Calculated properties

Neutral antisite Sb on the Cd sublattice in ordered Cs0.5K0.5CdSb (space group P-3m1, trigonal) (24-atom supercell) was studied in LDA (remark: doubtful: the moment doesn't fit the electron count, so bands are partly filled on this k-mesh), where its total spin magnetic moment of the cell equals 0.589 Bohr magnetons and its highest spin magnetic moment among all atomic sites equals 0.262 Bohr magnetons.